Computed values

When a surface Ge atom (bonded to 3 Ge, and to N of the adsorbate; 0.7 Å below the adsorbate-free surface's top heavy atom) beside intact adsorbed aniline on p(2×2) asymmetric-dimer reconstruction of clean Ge(100) (at a coverage of 0.78/nm²) is calculated with r2SCAN+rVV10, the smallest bond length d(Ge–Ge) is 2.46 Å, the longest Ge-Ge bond distance is 2.57 Å and the substrate–adsorbate bond distance d(Ge–N) is 2.16 Å.